Computed values

When SrFe2S4 (I4/m) is calculated with TASK, the magnetic moment is 0.00 μB per atom.